Formula & Space group & System & Functional & Result \\
\hline
La6TiNbBi10 & P-31m & -1% biaxial strain in the (0001) plane & DFT (PBEsol) & DOS near E_F (about ±0.4 eV) 0.568 states/eV per atom; mean biaxial stress (tension positive) -1.151 GPa \\
VMoPt14 & Imm2 & - & HSE06 hybrid DFT & DOS near E_F (about ±0.4 eV) 0.918 states/eV per atom \\